Calculated properties

When the H-elimination step cyclo[CH2CH2CH2CH2CH2CH]* → cyclo[CH2CH2CH2CH2CHCH]* + H* on an Ru(0001) slab is calculated with rev-vdW-DF2 (remark: this method missed its lab check), the barrier height from the adsorbed reactant to the transition state is 0.29 eV.
When the dissociation of adsorbed CH3OH into adsorbed CH2OH and H on F-precovered Mo(110) (10.7 F atoms per nm²) (1.12 nm² of surface per periodic cell) is calculated with r²SCAN+rVV10//rev-vdW-DF2 (remark: the same calculation in rev-vdW-DF2 missed its lab check on clean surfaces' barriers; the layer rearranges into a lower form than its reference; the layer has a lower arrangement that the search missed; the barrier may be too high, as the path starts above the reactants' lowest state; counts from the reactant's rearranged layer; the top may be too high, as its layer is in a higher form than the reactant's), the barrier height from the adsorbed reactant to the transition state is 1.12 eV.